First-principles data

LDA gives an NbOI2-type monolayer of NbOFCl (F above, Cl below) (relaxed from a polar initial structure) (remark: not checked against measurements; it has no polar well) a lattice constant along the metal–oxygen chains of 3.798 Å, a lattice parameter along the halogen-bridged axis of 6.266 Å, a geometric thickness (between the outermost planes of atomic centers) of 3.45 Å, a dimerization, long minus short halogen-bridged metal–metal distance of 0.660 Å and an out-of-plane electrostatic potential difference Δφ, vacuum above minus below of -1.104 V.